DFT-HSE06 run on C in place of O with additional H near the interface of amorphous SiO2 atop amorphous InGaZnO4 in model 2, 6.6 Å deep in a-InGaZnO4, measured from interface 1 (remark: one site in one model; a metastable level; the glass itself may hold the carrier; the passivant doesn't stay bonded at the defect; this method missed its lab check) finished: E_t − E_v (0/-1), a-InGaZnO4 = 1.66 eV